Simulation summary

Calculations on the In_Ge-N_Ge complex in Ge-I (at the measured lattice, charge 0, C3v symmetry, local vibrational mode: the 2nd highest of 2) with r²SCAN yield a mode kinetic energy fraction on the defect N of 0.93 and an angle between ⟨111⟩ and the displacement of the defect N atom of 0 degrees.

Calculations on the Li_Ga-Sn_Ga complex in wurtzite GaN (space group P6_3mc) (charge -1, Cs symmetry, local vibrational mode: the 2nd highest of 9, mostly of atoms other than the defect's Li) with r²SCAN (remark: may lie within the host's longitudinal optical band) yield a fraction of the mode's kinetic energy on one N atom 2.04 Å from the defect Li atom of 0.41, a fraction of the mode's kinetic energy on an N atom 2.00 Å from the defect's Li (larger fraction of 2 such atoms) of 0.14, a fraction of the mode's kinetic energy on an N atom 2.00 Å from the defect's Li (smaller fraction of 2 such atoms) of 0.13 and a fraction of the mode's kinetic energy on one N atom 2.03 Å from the defect Li atom of 0.03.

With r²SCAN, we obtain for the As_Te-P_Te complex in zinc-blende CdTe (charge +2, C1 symmetry, local vibrational mode: the 4th highest of 5 found about its light atoms, mostly of atoms other than the defect's P) (remark: the defect has a further local mode, which wasn't calculated) a fraction of the mode's kinetic energy on one As atom 2.33 Å from the defect P atom of 0.54, a squared amplitude of the normalized mass-weighted eigenvector on a Cd atom close to the defect of 0.30, a mode kinetic energy fraction on the defect P of 0.04 and a squared amplitude of the normalized mass-weighted eigenvector on a Te atom close to the defect of 0.03.

With r²SCAN, we obtain for the Mg_In-P_In complex in zinc-blende InP (charge -1, C1 symmetry, local vibrational mode: the 8th highest of 14 found about its light atoms, mostly of atoms other than the defect's P and Mg, in a phonon gap) (remark: further local modes may be missing) a proportion of the vibrational mode's kinetic energy localised on one phosphorus atom 2.28 Å from the defect's phosphorus of 0.59, a proportion of the vibrational mode's kinetic energy localised on one phosphorus atom 2.26 Å from the defect's phosphorus of 0.15 and a mode kinetic energy fraction on the defect P of 0.06.